{"formula": "aqueous cleavage of the Zn-O bond of Zn(OH)(H2O)2-OSn(OH)3 (a cluster model of an oxide of In, Ga, Zn or Sn, such as IGZO or ITO) by HF with H3O⁺", "case": "3 more waters included explicitly, 1 mol dm⁻³ etchant with its components already associated, metal first takes up the new ligand", "xc": "ωB97M-V/SMD//B3LYP-D4", "remark": "this method missed its lab check; the change with temperature is unreliable; the metal has fewer neighbors than in many solids, so may react far more easily than its film; the metal may hold too few waters; ωB97M-V's barriers on metals are below measured ones; forms with a further bridge, which can be much lower, were left out", "overall free-energy barrier ΔG‡ (80 °C, largest climb from the reactants or any earlier minimum) [kJ mol⁻¹]": 46.2, "log10 of the Eyring rate constant per bond (s⁻¹) at 80 °C and 1 M preassociated etchant": 6.0}
{"formula": "SiH3Cl on Si-terminated NbSi2(10-12) with 3.9 preadsorbed N(CH3)2 per nm²", "case": "surface cell area 1.53 nm²", "xc": "optB88-vdW//rev-vdW-DF2", "remark": "the same calculation in rev-vdW-DF2 missed its lab check on clean surfaces; an adsorbed state may be short-lived; it binds differently on the clean surface", "adsorption energy penalty vs. the clean surface (positive = weaker binding) [eV]": 0.42}